Calculated properties

When CdSiP₂ chalcopyrite is calculated with revTPSS, the bulk modulus K is 79 GPa. Experiment gives it a bulk modulus of 97 GPa (chalcopyrite).